Simulation summary

| Compound | Symmetry | System | Method | Remark | Result |
|---|---|---|---|---|---|
| amorphous InGaZnO4 with a low mass density of 4.75 g cm⁻³ | - | In atom (bonded to 5 O at 2.05 to 2.15 Å), defect-free, quenched sample 6 | r2SCAN with semicore states | such values missed their lab check, which had only other elements; a learned potential made the glass | quadrupole coupling C_Q of ¹¹⁵In 170 MHz |
| free-standing wurtzite (P6_3mc) GaN(10-10) slab with 6 cation layers | - | 2×1 cell, with 2 HF taken up on each face per 33 Å² cell | one-shot HSE06 on r2SCAN+rVV10 orbitals and geometries | not checked against measurements; sensitive to the arrangement of H | change in ionisation energy from the bare film (from the bulk band edge, mean of both faces) 1.92 eV |
| WOI* on W(110) | - | - | rev-vdW-DF2 | this method missed its lab check | adsorption energy (negative if bound) -6.93 eV; formation energy (against W(s), HI(g), H2O(g) and H2(g)) -2.83 eV |
| clean TiN(100) surface | - | reaction SiMe3(NEt2) → C7H18NSi* + H* (by C-H scission, with the H going to the surface's N; SiMe3(NEt2) = (diethylamino)trimethylsilane), 1.16 nm² cell | RPBE//r2SCAN+rVV10 | not checked against measurements | reaction energy (from the separated reactants to the adsorbed products) 2.25 eV |
| TaP | I4_1md | freestanding [110]-oriented nanowire, 0.65 nm in diameter,, 10 atoms per repeat, as Ta5P5 | PBEsol on rescaled r2SCAN geometries | partly reconstructed from the ideal cut | density of states at the Fermi level 0.546 states/(eV atom) |
| aqueous oxidation of the Ge-Si bond of GeH-Si at a corner of a ten-atom cage cut from silicon and capped with H, as on a (111) face, with Si elsewhere (a cluster model of SiGe) by peracetic acid | - | 3 further explicit waters, etchant at 1 mol/L, multistep oxidation | ωB97M-V/C-PCM//B3LYP-D4 | this method missed its lab check; the change with temperature is unreliable; ωB97M-V's barriers for Ge and SiGe are far above those from measured etch rates | log10 of the Eyring rate per bond in s⁻¹ (80 °C, 1 mol/L of etchant) -7.9 |
| Li2Sb | P-62c | r2SCAN structure | LAK + Boltzmann transport with a constant mean free path | the same calculation in r2SCAN missed its lab check; a component's sign depends on the scattering that is assumed; may not be converged; so anisotropic that a polycrystal's value can lie far from the mean | ordinary weak-field Hall coefficient at 295 K (negative if electron-like) (field along a) 31.6 ×10⁻¹⁰ m³/C; ordinary weak-field Hall coefficient at 295 K (negative if electron-like) (field along c) -30.5 ×10⁻¹⁰ m³/C; ordinary weak-field Hall coefficient at 295 K (negative if electron-like) (averaged over directions) 10.9 ×10⁻¹⁰ m³/C |
| α-cristobalite SiO2(101) with 4.9 single silanols per nm² | - | reaction O-H* + BMe3 → O-BMe2* + CH4 (first ligand exchange), 1.63 nm² cell | HSE06-D3(BJ)//r2SCAN+rVV10 with a ωB97M-V cluster correction | not checked against measurements | adsorption energy before reaction (negative if bound) -0.42 eV; reaction energy (from the separated reactants to the separated products) -1.58 eV; reaction energy (from the separated reactants to the adsorbed products, before desorption) -1.73 eV; desorption energy of the gaseous product 0.14 eV |